Simulation summary

PBEsol predicts that Hf3B2 in P4/mbm has a mean density of states in a window of roughly ±0.2 eV centred on E_F of 0.920 states/eV per atom, a G_VRH of 99.96 GPa, a VRH Young's modulus of 251.2 GPa, an elastic stiffness c11 of 301.4 GPa, an elastic stiffness c12 of 102.9 GPa and an elastic stiffness c13 of 120.1 GPa.
In experiments on PbO2 (P42/mnm), the bulk modulus is 170 GPa. PBEsol predicts that pyrite-type PbO2 in Pa-3, No. 205 has a compression modulus of 151 GPa.